We ran transition-state theory on r²SCAN+rVV10 (no better than guessing on published processes) on the initial uptake of (cyclopentadienyl)tris(dimethylamido)zirconium with no inhibitor on TiN(100) (bare) versus OH-terminated a-HfO2 at 6.7 per nm² (precursor at 10 Pa) (remark: this method missed its lab check on sticking probabilities; first steps on ideal surfaces, not a film's selectivity; one patch of a glass that a learned potential made; this approach missed its lab check on selectivity; uptake on HfO2 may be too high; uptake on TiN(100) may be too high) and found that its log10 of the uptake rate on TiN(100) over that on HfO2 (150 °C) is 0.0, its log10 of the uptake rate on TiN(100) over that on HfO2 (250 °C) is 0.0 and its log10 of the uptake rate on TiN(100) over that on HfO2 (350 °C) is -0.2.